First-principles data

Al on C's site next to interstitial C in C [Fd-3m] (charge 0, spin 1/2, about C1 symmetry, nucleus: C with 4 C at 1.52 to 1.56 Å, 2.26 Å from the atom with the most spin) was studied in PBEsol on HSE06 geometries, where its isotropic ¹³C hyperfine coupling a equals 37.3 MHz, its axial ¹³C hyperfine coupling b (A∥ = a + 2b) equals 3.82 MHz and its net spin on the atom (in its Voronoi cell) equals 0.034 electrons. gaseous FeOCl (name: chlorooxoiron) was studied in binary-encounter-Bethe (BEB) theory on G0W0 levels//ωB97X-D3(BJ) (remark: not checked against measurements; a ground state's spin is unsure), where its peak total electron-impact ionization cross section equals 8.18 Å² and its electron energy at the peak of the ionization cross section equals 88 eV. Within DD-PBE0 on r²SCAN geometries, an extra Ag atom in amorphous SiOCN with 11% H (Fermi level at mid-gap) (remark: not checked against measurements; the glass is a bond-switching model) is found to have a most stable charge state of 1 e. Within r2SCAN meta-GGA, Si3Ge:Bi (P-4m2, [Bi] = 3.8×10²⁰ cm⁻³, 1.04% of Si sites) (ordered (non-random) alloy, ordered array of neutral dopants, site adjacent to 2 Si and 2 Ge atoms, undoped-host r2SCAN cell, site point group C2v, SOC off) (remark: the same calculation in HSE06 missed its lab check; another form is close in energy, and other methods may prefer it) is found to have an optical effective mass along c (undoped host with as many electrons in rigid bands) of 0.362 m_e and an optical effective mass perpendicular to c (undoped host with as many electrons in rigid bands) of 0.479 m_e. the reaction SiCl3N(CH3)2* → SiCl2N(CH3)2* + Cl* on Mo/Si-terminated tetragonal MoSi2(110) was studied in rev-vdW-DF2 (remark: this method missed its lab check; no saddle was found on the path), where its energy of the proposed path's top above the adsorbed reactant equals 0.00 eV and its energy of the proposed path's top relative to the gas-phase reactant equals -1.71 eV. Within r²SCAN+rVV10 on rev-vdW-DF2 geometries, an ordered monolayer of the sulfonic acid C10H5F17O3S (R-SO3H → RSO3* + H*, R = 1H,1H,2H,2H-perfluorodecyl, H* on a surface anion) on bare (101) surface of anatase TiO2 (remark: this kind of calculation missed its lab check) is found to have a packing density with the lowest energy per molecule (out of 2.07, 2.58 and 3.45) of 2.58 molecules/nm². Y_Hf in the TiN(001)/a-HfO2/TiN(001) stack with 5.2 excess O per nm² (N = 8.6×10¹³ cm⁻², 2.8 Å from the electrode's outermost plane at interface 1, site with 1 N and 7 O bonds) was studied in r2SCAN meta-GGA (remark: one site in one model; not checked against measurements), where its formation energy at the electrode's Fermi level (against hcp Y and hcp Hf) equals -0.10 eV. Within RPBE//rev-vdW-DF2, N2O* dissociation into N2* + O* on the Mo(110) surface at an acac coverage of 2.3 nm⁻² (1.75 nm² cell, acac: acetylacetonate) (remark: the layer rearranges into a higher form than its reference, and a lower one may exist; the layer has a lower arrangement that the search missed) is found to have a reverse activation barrier from the separately adsorbed products of 2.79 eV. RuOF4 + N2H4 → Ru(NH2NH)(OH)F4 (addition, gas phase) was studied in ωB97X-D3(BJ), where its activation entropy at 298 K and 1 bar (from separated reactants, triplet path) equals -132.5 J/(mol K) and its zero-point contribution to the activation enthalpy (from separated reactants, triplet path) equals -4.0 kJ/mol. Within r2SCAN meta-GGA, a Ga atom (bonded to 4 O; 3.74 Å from the defect) at an O vacancy holding one H (charge +1; as H on metal; the missing O was bonded to 3 Ga; nearest metals Ga at 1.8 Å, Ga at 2.1 Å, Ga at 2.9 Å, Ga at 3.1 Å and Ga at 3.7 Å) in a-GaZnO (Ga:Zn = 5:1) (remark: not checked against measurements; a learned potential made the glass; includes a lasting rearrangement of the glass; without the cell's charged background, about 0.2 eV higher per unit of positive charge; with the core hole its sign may differ) is found to have an initial-state Ga 1s binding-energy shift (relative to its element's mean in the defect-free film) of -0.36 eV and an initial-state Ga 1s binding-energy shift (relative to the same atom without the defect) of -0.19 eV. Interstitial Au in rhombohedral Sb2Te3 [R-3m] was studied in r²SCAN+rVV10, where its Bader charge of the Au atom (defect charge +1) equals -0.18 e and its Bader charge of the Au atom (defect charge -1) equals -0.41 e. Within PBEsol on HSE06 geometries, a N substitutional on O complexed with a Ga substitutional on Zr in monoclinic ZrO2 (charge +1, spin 1/2, on the O site with 3 Zr at a mean 2.09 Å, about C1 symmetry, nucleus: Zr with 7 O at 2.02 to 2.37 Å, 3.29 Å from the atom with the most spin) (remark: this charge is never the stable one) is found to have a quadrupole coupling eQVzz/h of ⁹¹Zr of 37.7 MHz and a net spin on the atom (in its Voronoi cell) of 0.011 electrons. A surface Ti atom (bonded to 5 N, and to N of the adsorbate; 0.1 Å above the adsorbate-free surface's top heavy atom; one of 4 alike) beside the adsorbed product of the step Hf(NMe2)3* → Hf(NMe2)2* + NMe2* (earlier: Hf(NMe2)4 dissociates at its bond to NMe2) on clean (100)-oriented TiN surface (surface coverage 0.86 nm⁻²) was studied in RPBE ΔSCF on r²SCAN+rVV10 geometries (remark: its lab check passed, but had no case like this; the program warned about the relaxation's electronic state; its calibration, in a metal, may not carry over; the product may have lower forms), where its core-level Ti 2p3/2 binding energy (from the Fermi level, calibrated to one measured line) equals 454.84 eV. Within r²SCAN+rVV10//rev-vdW-DF2, the dissociation of adsorbed Al(C2H5)F2 into adsorbed Al(C2H5)F and F on the Al/Ru-terminated RuAl(110) surface (remark: this method puts whole depositions too far uphill; the slab's lower magnetic state isn't used) is found to have a reaction energy (each species adsorbed separately) of 0.64 eV. Within HSE06 ΔSCF on r²SCAN geometries, an O atom (neighbours Zn at 2.18 Å (which has 5 O), In at 2.18 Å (5 O), In at 2.19 Å (6 O), In at 2.41 Å (5 O); 3.36 Å from the defect) at an O vacancy with one H 2.8 Å away (charge -1; as H on metal; the missing O was bonded to 3 In and 1 Ga; the metals nearest to the vacant site are Ga at 1.4 Å, In at 2.0 Å, In at 2.5 Å, In at 3.6 Å and Ga at 3.9 Å) in amorphous InGaZnO_x (In/Ga/Zn molar ratio 3/1/1) (remark: not checked against measurements; a learned potential made the glass; metals trap two of the electrons, and in HSE06 such forms are almost never as stable as charge +1; without the cell's charged background, about 0.2 eV higher per unit of positive charge) is found to have a core-level O 1s binding-energy shift (relative to its element's mean in the defect-free film) of -0.35 eV. the reaction Ru(PhEt)(chd)* → Ru(cyclo[CH2CHCHCHCHCH])(PhEt)* + H* on Ru(10-15) precovered with 1.2 PhEt per nm² (1.69 nm² cell, PhEt: ethylbenzene, chd: 1,3-cyclohexadiene) was studied in RPBE//rev-vdW-DF2, where its energy of the transition state relative to the gas-phase reactant equals -0.96 eV and its energy of the transition state less that on the clean surface, both relative to the gas equals 1.03 eV.